Simulation summary

* bixbyite indium sesquioxide (#206), (N_O–Ge_In) defect complex, charge +1, spin 1/2, on the In site with 6 O at a mean 2.18 Å, about C1 symmetry, nucleus: O with 1 Ge at 1.98 Å and 3 In at 2.26 to 2.29 Å, 2.64 Å from the atom with the most spin: HSE (remark: this charge is never the stable one) isotropic ¹⁷O hyperfine coupling a -18.8 MHz, axial ¹⁷O hyperfine coupling b (A∥ = a + 2b) -12.2 MHz, quadrupole coupling eQVzz/h of ¹⁷O 3.46 MHz, field-gradient asymmetry η 0.72, net spin on the atom (in its Voronoi cell) 0.068 electrons, net s spin on the atom (in its PAW sphere) 0.003 electrons
* ordered Hf0.5Zr0.5O2 (#7), Ga_Hf, polar orthorhombic phase, Hf and Zr in alternate (001) planes, charge +1, spin 1, about C1 symmetry, nucleus: O with 1 Hf at 2.02 Å, 1 Zr at 2.12 Å and 1 O at 2.26 Å, 2.86 Å from the atom with the most spin: DD-PBE0 on HSE06 geometries (remark: a lower, rearranged state exists) isotropic ¹⁷O hyperfine coupling a -19.6 MHz, axial ¹⁷O hyperfine coupling b (A∥ = a + 2b) -45.9 MHz, quadrupole coupling eQVzz/h of ¹⁷O -9.87 MHz, net spin on the atom (in its Voronoi cell) 0.578 electrons
* anatase TiO2 (I41/amd), Cu on Ti's site, charge +1, spin 2, about Cs symmetry, nucleus: O with 1 Cu at 1.97 Å and 2 Ti at 2.09 to 2.28 Å, 1.97 Å from the atom with the most spin: DD-PBE0 on HSE06 geometries (remark: a lower, rearranged state exists) isotropic ¹⁷O hyperfine coupling a -22.8 MHz, axial ¹⁷O hyperfine coupling b (A∥ = a + 2b) -29.7 MHz, quadrupole coupling eQVzz/h of ¹⁷O -13.1 MHz, net spin on the atom (in its Voronoi cell) 0.984 electrons
* cubic yttrium(III) oxide, Vac_Y, charge +2, spin 3/2, on the Y site with 6 O at a mean 2.28 Å, about C2 symmetry, nucleus: O with 1 O at 1.32 Å and 2 Y at 2.57 to 2.62 Å, 3.67 Å from the atom with the most spin, mean of 2 alike: PBEsol on HSE06 geometries (remark: the state is in doubt; the ground state is unsure) isotropic ¹⁷O hyperfine coupling a -7.38 MHz, axial ¹⁷O hyperfine coupling b (A∥ = a + 2b) -24.0 MHz, net spin on the atom (in its Voronoi cell) 0.485 electrons
* β-gallia (#12), Fe_Ga, charge +1, spin 2, on the Ga site with 6 O at a mean 2.00 Å, about C1 symmetry, nucleus: O with 1 Fe at 1.84 Å and 2 Ga at 1.90 to 2.06 Å, 1.84 Å from the atom with the most spin: DD-PBE0 on HSE06 geometries (remark: the ground state is unsure) isotropic ¹⁷O hyperfine coupling a -7.11 MHz, axial ¹⁷O hyperfine coupling b (A∥ = a + 2b) 4.35 MHz, quadrupole coupling eQVzz/h of ¹⁷O 6.05 MHz, net spin on the atom (in its Voronoi cell) 0.029 electrons
* wurtzite zinc(II) oxide (#186), (Vac_Zn–Vac_O) defect complex, charge +2, spin 1, about Cs symmetry, nucleus: O with 3 Zn at 2.00 to 2.01 Å, with the most spin, mean of 2 alike: r²SCAN on HSE06 geometries (remark: in a test radical the isotropic part was over 25% off the all-electron value) isotropic ¹⁷O hyperfine coupling a -34.6 MHz, axial ¹⁷O hyperfine coupling b (A∥ = a + 2b) -41.4 MHz
* InGaZnO4 (indium gallium zinc oxide) (#10), (Zn_Ga–Al_Ga) defect complex, Ga and Zn ordered in rows, charge 0, spin 1/2, about Cs symmetry, nucleus: O with 1 Al at 1.88 Å and 3 In at 2.23 to 2.27 Å, 2.6 Å from the atom with the most spin: PBEsol on HSE06 geometries isotropic ¹⁷O hyperfine coupling a -1.05 MHz, axial ¹⁷O hyperfine coupling b (A∥ = a + 2b) -7.05 MHz, quadrupole coupling eQVzz/h of ¹⁷O -0.71 MHz, net spin on the atom (in its Voronoi cell) 0.044 electrons
* monoclinic zirconium oxide (#14), Ti_Zr, charge +1, spin 1/2, about C1 symmetry, nucleus: O with 3 Zr at 2.05 to 2.14 Å, 2.74 Å from the atom with the most spin: r²SCAN on HSE06 geometries (remark: a lower, rearranged state exists; in a test radical the isotropic part was over 25% off the all-electron value) isotropic ¹⁷O hyperfine coupling a -4.21 MHz, axial ¹⁷O hyperfine coupling b (A∥ = a + 2b) -5.54 MHz
* corundum (aluminium oxide), Vac_O, charge -1, spin 1/2, about C1 symmetry, nucleus: O with 4 Al at 1.81 to 2.02 Å, 4.29 Å from the atom with the most spin: DD-PBE0 on HSE06 geometries (remark: this charge is never the stable one) isotropic ¹⁷O hyperfine coupling a -80.0 MHz, axial ¹⁷O hyperfine coupling b (A∥ = a + 2b) -6.88 MHz, quadrupole coupling eQVzz/h of ¹⁷O 2.46 MHz, net spin on the atom (in its Voronoi cell) 0.058 electrons
* cassiterite (stannic oxide), O_i, charge +1, spin 1/2, about C1 symmetry, nucleus: O with 1 O at 1.31 Å and 2 Sn at 2.09 to 2.34 Å, part of the defect and with the most spin, mean of 2 alike: HSE isotropic ¹⁷O hyperfine coupling a -43.2 MHz, axial ¹⁷O hyperfine coupling b (A∥ = a + 2b) -84.2 MHz, net spin on the atom (in its Voronoi cell) 0.466 electrons, net s spin on the atom (in its PAW sphere) 0.008 electrons, net p spin on the atom (in its PAW sphere) 0.393 electrons
* A-lanthanum(III) oxide, Vac_O, charge -1, spin 1/2, on the O site with 6 La at a mean 2.73 Å, about C3v symmetry, nucleus: O with 4 La at 2.31 to 2.42 Å, 2.42 Å from the atom with the most spin, mean of 3 alike: PBEsol on HSE06 geometries (remark: this charge is never the stable one; the defect's images may have set the spin's place) isotropic ¹⁷O hyperfine coupling a -0.23 MHz, axial ¹⁷O hyperfine coupling b (A∥ = a + 2b) -2.58 MHz, quadrupole coupling eQVzz/h of ¹⁷O 0.91 MHz, net spin on the atom (in its Voronoi cell) 0.058 electrons
* HfSiO4 (hafnium orthosilicate) (#141), (H_i–N_O) defect complex, charge -1, spin 1/2, about C1 symmetry, nucleus: O with 1 Si at 1.61 Å and 2 Hf at 2.18 to 2.19 Å, 2.19 Å from the atom with the most spin: PBEsol on HSE06 geometries (remark: this charge is never the stable one; not a gapped ground state in this method) isotropic ¹⁷O hyperfine coupling a 5.21 MHz, axial ¹⁷O hyperfine coupling b (A∥ = a + 2b) -0.65 MHz, net spin on the atom (in its Voronoi cell) 0.026 electrons